formula; space group; system; functional; residual resistivity [μΩ cm]; residual resistivity per defect concentration [μΩ cm per % of sites]
CuAl₂; I4/mcm; Ir randomly substituted for Cu, concentration 9% on the copper sublattice, 2.9 per 100 sites overall, frozen ions, orientationally averaged; r2SCAN + Kubo-Greenwood on PBEsol geometries; 12.3; 4.3
TiSi₂; Fddd; Rh randomly substituted for Ti, concentration 9% on the titanium sublattice, 2.9 per 100 sites overall, frozen ions, orientationally averaged; r2SCAN + Kubo-Greenwood on PBEsol geometries; 114; 40